Simulation summary

Na2TaNbO6 (R3) by DFT-LDA => calculated bandgap 2.65 eV
ZrNBr (Pmmn) by HSE06@PBE => calculated bandgap 3.12 eV
Ni<sub>2</sub>CuSn (Amm2), +2.25% [010]/[001] shear strain by DFT-LDA => calculated bandgap 0.00 eV
Zr4Mo5Fe3 (C2/m) by PW91 => calculated bandgap 0.00 eV
LaScAl<sub>2</sub>O<sub>6</sub> (P4/mmm), at 15 GPa by GW (G0W0 from PBE) => calculated bandgap 3.81 eV
Cd4MnSe5 (R3m), at 4 GPa by revPBE (remark: doubtful: so small a gap may close between the k-points) => calculated bandgap 0.09 eV
galena (PbS), +1% equibiaxial strain in (001), other strain components zero by HSE06@PBE => calculated bandgap 0.93 eV [measured: unstrained PbS (Fm-3m): band gap 0.41 eV (direct)]
SnHfSi<sub>2</sub>O<sub>8</sub> (Imm2) by GGA-PBE => calculated bandgap 3.02 eV